First-principles data

Crystal; Symmetry; System; Theory; Remark; Result; observed
BaO3Pd; Pm-3m; -; vdW-DF-C09; -; volume per atom 13.3 A^3/atom; -
AlO4P; P21; -2.4% biaxial strain in the (001) plane; r2SCAN+D3(BJ)-ATM; -; "E_strained − E_unstrained 2.183 meV/atom; direction-averaged in-plane stress σip (positive for tension) -1.053 GPa"; -
MgHgZn2Se4; R3m; -; DFT (LDA); -; E_f -0.65 eV atom⁻¹; -
CaCoFeP2; I-4m2; -; HSE12s; -; computed VBM–CBM gap 0.00 eV; -
CaMoN2; P63/mmc; -; PBEsol+U; -; volume per atom 11.0 A^3/atom; -
Al2Ge2La; P-3m1; -; DFT-r2SCAN; -; density of states within about 0.2 eV of the Fermi energy 0.354 states/eV per atom; -
AtO2Sb; Cmcm; -2% biaxial strain in the (001) plane; HSE06+D3(BJ); -; volume per atom 18.6 A^3/atom; -
MgSe3Te2Zn4; P1; -; DFT-HSE06; -; computed VBM–CBM gap 2.47 eV; -
MgS; R3m; -; DFT-PBEsol; -; "frequency of the lowest Γ-point optical mode (negative values denote imaginary frequencies) 72.73 cm^-1; mean clamped-ion dielectric constant 4.141; isotropically averaged refractive index n(λ → ∞) 2.035; ne − no 0.018"; "MgS (Fm-3m): refractive index 2.271 (at 589 nm, 298 K); MgS (rock salt, Fm-3m): electronic permittivity 5.1"
Bi2ScSi2Zr; P4mm; -; DFT-r2SCAN; -; "mass per unit volume 7.738 g/cm³; average nearest-neighbor distance 2.854 Å; lattice constant a 3.811 Å; lattice parameter c 9.018 Å; ⟨d⟩ from the Bi site to its 9 NNs 3.233 Å"; -
AsBaH; P21/m; -; DFT-HSE06; without LO-TO splitting; highest phonon wavenumber at q = 0 (without LO–TO splitting) 1997 cm^-1; -
AsRbSn; R3m; -; MVS; -; harmonic mean of the directional hole effective masses 0.396 m₀; -
Ag2In3Ir; P2/m; -; DFT-PBEsol; -; Debye temperature from elastic wave velocities 186.9 K; -
LuO4Ta; Cmc21; on the lattice of LaTaO4; DFT-r2SCAN; -; "average nearest-neighbor distance 2.002 Å; ⟨d⟩ from the Lu site to its 9 NNs 2.603 Å"; -
H4LuY; P4/nmm; 2 + 2 superlattice; MACE-MPA-0 (machine-learned potential); -; bulk modulus 96 GPa; -
AuCl2IK2Rb2; P2/m; -; r2SCAN+SOC; -; E_f -1.59 eV atom⁻¹; -